First-principles data

| Formula | Space group | System | Theory | Remark | Result |
|---|---|---|---|---|---|
| BaAu2GaAl | P4/nmm | (100) surface, 9.2 Å film | r²SCAN+SOC | - | N(E) within ~0.2 eV of E<sub>F</sub> 0.632 states/eV per atom |
| YAu<sub>3</sub> | Pmmn, No. 59 | - | PBEsol | - | N(E) within ~0.2 eV of E<sub>F</sub> 0.315 states/eV per atom |
| ScPd4Ga2Al | R-3m | - | PBEsol | - | N(E) within ~0.2 eV of E<sub>F</sub> 0.419 states/eV per atom; G<sub>VRH</sub> 39.18 GPa; polycrystalline Young's modulus (Hill) 108.2 GPa; C11 229.1 GPa; C12 126.2 GPa; C13 112.3 GPa |
| Mn<sub>3</sub>Ga<sub>2</sub>Al | Cmmm, No. 65 | - | r2SCAN | - | N(E) within ~0.2 eV of E<sub>F</sub> 0.458 states/eV per atom; spin polarisation of the electronic states near the Fermi level -32.69 %; maximum spin magnetic moment on a single atom 3.016 μ_B |
| Sc3RhCu2 | P-3m1 | (10-10) surface, 11.8 Å film | r2SCAN | - | N(E) within ~0.2 eV of E<sub>F</sub> 0.693 states/eV per atom |
| SrCa<sub>4</sub>Mg | P4/mmm, No. 123 | (101) facet, 11.6 Å film | r2SCAN | - | N(E) within ~0.2 eV of E<sub>F</sub> 1.137 states/eV per atom |
| Mn2Rh3Sb | P-3m1 | (10-10) surface, 11.3 Å film | HSE06 | - | N(E) within ~0.2 eV of E<sub>F</sub> 0.286 states/eV per atom; spin polarisation of the electronic states near the Fermi level -5.91 %; maximum spin magnetic moment on a single atom 4.428 μ_B |
| CrRh3 | I4/mmm | (100) surface, 7.5 Å film | PBEsol | - | N(E) within ~0.2 eV of E<sub>F</sub> 1.466 states/eV per atom; spin polarisation of the electronic states near the Fermi level 16.93 %; maximum spin magnetic moment on a single atom 2.588 μ_B |
| In<sub>8</sub>Al | - | (100)-cut slab, about 10 Å thick, with Cd for the outermost In | GAM | - | N(E) within ~0.2 eV of E<sub>F</sub> 0.420 states/eV per atom |
| Y<sub>5</sub>IrZn<sub>4</sub> | P4/mmm, No. 123 | (110) facet, 4.9 Å film | r²SCAN+SOC | - | N(E) within ~0.2 eV of E<sub>F</sub> 0.987 states/eV per atom |
| BaAuSn | Imm2, No. 44 | - | MS0 | - | N(E) within ~0.2 eV of E<sub>F</sub> 0.334 states/eV per atom |
| ZrW<sub>4</sub>Mo<sub>5</sub> | P4/mmm, No. 123 | - | PBEsol | - | N(E) within ~0.2 eV of E<sub>F</sub> 0.573 states/eV per atom |
| MoRu<sub>6</sub>Al<sub>5</sub> | Immm, No. 71 | (001) facet, 6.3 Å film | r²SCAN+D3(BJ) | - | N(E) within ~0.2 eV of E<sub>F</sub> 0.681 states/eV per atom |
| La<sub>3</sub>BiS<sub>2</sub> | P-3m1, No. 164 | (11-20) facet, 4.3 Å film | r2SCAN | doubtful | N(E) within ~0.2 eV of E<sub>F</sub> 0.737 states/eV per atom |
| Ca<sub>2</sub>PdAu | P2<sub>1</sub>/m, No. 11 | (010) facet, 6.7 Å film | MS0 | - | N(E) within ~0.2 eV of E<sub>F</sub> 0.558 states/eV per atom |
| Ta<sub>5</sub>W<sub>4</sub>Zn | - | (101)-cut slab, about 13 Å thick ({510} on the underlying cubic axes), with Hf for the outermost Ta | HSE06 | - | N(E) within ~0.2 eV of E<sub>F</sub> 0.558 states/eV per atom |
| Mg5Pd6Sn | P2/m | (001) surface, 6.6 Å film | HSE03 | - | N(E) within ~0.2 eV of E<sub>F</sub> 0.381 states/eV per atom |
| MoMnFeAl | F-43m, No. 216 | - | PBEsol | - | N(E) within ~0.2 eV of E<sub>F</sub> 0.456 states/eV per atom; average band velocity magnitude at E<sub>F</sub> 2.049 10⁵ m/s; G<sub>VRH</sub> 127.5 GPa; polycrystalline Young's modulus (Hill) 326.8 GPa; C11 415.9 GPa; C12 166.4 GPa |
| RuNiAl | Cmcm, No. 63 | (001) facet, 9.4 Å film | PBEsol | - | N(E) within ~0.2 eV of E<sub>F</sub> 1.060 states/eV per atom |
| Mg<sub>4</sub>PdZn<sub>2</sub> | R-3m, No. 166 | - | PBEsol | - | N(E) within ~0.2 eV of E<sub>F</sub> 0.316 states/eV per atom; G<sub>VRH</sub> 22.06 GPa; polycrystalline Young's modulus (Hill) 58.56 GPa; C11 102.9 GPa; C12 54.23 GPa; C13 23.45 GPa |
| Mg<sub>2</sub>Ru<sub>2</sub>Sn | P4/mbm, No. 127 | (100) facet, 9.9 Å film | r²SCAN+SOC | - | N(E) within ~0.2 eV of E<sub>F</sub> 0.812 states/eV per atom |
| MgCuP | P-62m | (10-10) surface, 10.9 Å film | BEEF-vdW | - | N(E) within ~0.2 eV of E<sub>F</sub> 0.090 states/eV per atom |
| HfZrAsP | P-3m1, No. 164 | - | HSE06 | - | N(E) within ~0.2 eV of E<sub>F</sub> 0.212 states/eV per atom |
| Zr2InAl | I-4m2 | (100) surface, 4.1 Å film | r2SCAN | - | N(E) within ~0.2 eV of E<sub>F</sub> 0.678 states/eV per atom |